When an S atom (bonded to 2 Si of the surface) of adsorbed atomic S on hydrogen-terminated silicon (111) with one hydrogen atom on each outermost silicon atom (coverage 0.87 per nm²) is calculated with PBEsol ΔSCF on r2SCAN+rVV10 geometries (remark: not checked against measurements; at best metastable, as a reacted form is lower; a bond of the surface opens), the S 2p3/2 binding energy shift relative to S bonded to 2 H in gas-phase H2S is -3.86 eV.

We ran PBEsol ΔSCF on r2SCAN+rVV10 geometries on an S atom (bonded to 2 H, and to Zr of the surface; donating an H bond to O) of intact adsorbed H2S on bare (-111) surface of monoclinic ZrO2 (coverage 0.75 per nm²) (remark: not checked against measurements; at best metastable, as a reacted form is lower) and found that its S 2p3/2 binding energy shift relative to S bonded to 2 H in gas-phase H2S is -1.48 eV.